r2SCAN, with a core hole run on PtAg₃ in Pm3̄m, element: Pt finished: mean Pt 4f7/2 binding energy with a core hole = 70.45 eV, range of the Pt 4f7/2 binding energies over the sites = 0.00 eV